Calculated properties

At the r2SCAN level, the Fe interstitial in amorphous O66.67Zr33.33 (mean over sites, Fermi level at the valence band's top, against bcc Fe) (remark: the same calculation in HSE06 failed its lab check; a learned potential made the glass) shows a defect formation energy (q = +4) of -5.02 eV, a defect formation energy (q = +3) of -4.74 eV, a defect formation energy (q = +2) of -3.30 eV, a defect formation energy (q = +1) of -0.65 eV and a defect formation energy (q = 0) of 2.83 eV.